Computed values

MgTiAuAg (F-43m); MACE-MPA-0 (machine-learned potential); longitudinal wave speed cL in a polycrystal 4.029 km/s; transverse acoustic velocity vT in polycrystalline form 2.050 km/s; Debye temperature derived from elastic moduli 263.5 K
rhombohedral perovskite KNbO3, selenium substituting for oxygen, 1 in 21; LDA (remark: doubtful: it includes the strain energy of another functional's geometry); ΔE_sub 5.97 eV